PBEsol on HSE06 geometries predicts that Ge on Al's site next to Zr on Al's site in wurtzite AlN in P63mc (charge +1, spin 1/2, about Cs symmetry, nucleus: N with 1 Ge at 1.89 Å and 3 Al at 1.91 to 1.93 Å, 5.02 Å from the atom with the most spin) (remark: this charge is never the stable one) has a ¹⁴N isotropic hyperfine coupling constant of 10.4 MHz, a nitrogen-14 anisotropic hyperfine parameter (A∥ − a)/2 of 0.49 MHz, a ¹⁴N nuclear quadrupole coupling constant of 1.73 MHz and a spin-up minus spin-down electron count in the atom's Voronoi cell of 0.013 electrons.